Calculated properties

| compound | space group | method | average distance from the Mn site to its 9 nearest neighbors [Å] |
|---|---|---|---|
| PdMnZr$_4$P$_2$ | Pm | DFT (PBEsol) | 2.657 |